Calculated properties

crystal & symmetry & functional & remark & excess enthalpy over a mechanical mixture of Imm2 Al5P2As3 and Imm2 Ga5P2As3 [meV atom⁻¹] \\
\hline
AlGa4P2As3 & Cm & WC & doubtful: it includes the strain energy of another functional's geometry & -3.610 \\